Formula; Case; Method; Remark; Average polar displacement of Hf along a [Å]; Site-averaged Hf polar displacement δb [Å]; Mean Hf polar displacement along the c axis [Å]; P_ionic from formal oxidation states [μC/cm2]
Ruddlesden-Popper phase Ca₅Hf₄O₁₃; stress-free, space group Cmc21, the ideal Ruddlesden-Popper cell's axes a ≤ b; DFT (PBEsol); not checked against measurements; 0.020; 0.020; 0.000; 7.9